Formula; Method; Result
neutral VV center in 3C-SiC with C at the side site under (+2, +2, +2)% strain; our DFT code (r²SCAN); "zero-phonon transition energy 1.197 eV; Huang–Rhys parameter S 1.19; Stark dipole (z component) -2.97 D"
diamond NV⁻ (cap Ge + back Ge) at strain ε = (+2, +1.2, +2)%; our DFT code (r²SCAN); "zero-phonon transition energy 1.517 eV; Huang–Rhys parameter S 2.34; Stark dipole (z component) 1.95 D"
NV⁻ in 3C-SiC with cap Sn+Sn+Sn at (−2, −2, 0)% strain; VASP (PBE, k-mesh); "zero-phonon transition energy 0.8604 eV; radiative lifetime τ_rad 158 ns; Stark dipole (z component) 2.47 D"
hexagonal BN with the boron atoms at (-1,-1), (0,0) and (1,0) and the nitrogen atoms at (-1,-1), (1,-1) and (1,0) replaced by carbon; our DFT code (PBE); "zero-phonon transition energy 1.789 eV; Huang–Rhys parameter S 2.01; change in permanent dipole moment Δμ 13.5 D; ground-state-to-triplet energy gap 1.41 eV"